LDA run on perovskite SrTiO3 with 1 Ti vacancy and 2 O vacancies in 8 formula units, lowest arrangement found, stress-free, space group P1, pseudocubic axes a ≤ b ≤ c (remark: not checked against measurements; omits the quantum motion that keeps real SrTiO3 non-polar; includes local shifts around the defects) finished: average a-axis polar displacement of titanium atoms = 0.037 Å, mean Ti polar displacement ⟨u_b⟩ = 0.061 Å, avg. Ti polar shift ∥ c = 0.020 Å
scalar-relativistic ωB97M-V run on an isolated pair of neutral Te and Lu atoms, lowest electronic state found, relative to the separate atoms (remark: not checked against measurements) finished: energy relative to the separated atoms at R = 0.9 Å = 443.5 eV, energy relative to the separated atoms at R = 1 Å = 284.4 eV, energy relative to the separated atoms at R = 1.1 Å = 186.9 eV, energy relative to the separated atoms at R = 1.2 Å = 124.2 eV, energy relative to the separated atoms at R = 1.3 Å = 82.94 eV, energy relative to the separated atoms at R = 1.4 Å = 55.60 eV
PBEsol on rescaled r2SCAN geometries run on TiSi2 [Fddd], O trapped at a vacancy of Ti, O next to 2 Si, including the vacancy's formation, O taken from H2O with release of H2, removed Ti referred to the pure element (remark: not checked against measurements) finished: heat of solution without zero-point correction = 4.25 eV, ΔE_sol (with r2SCAN ZPE correction) = 4.03 eV
ωB97X-D3(BJ) run on gaseous Pt(CH2CHCH2)(SiH3) finished: μ_tot = 4.22 D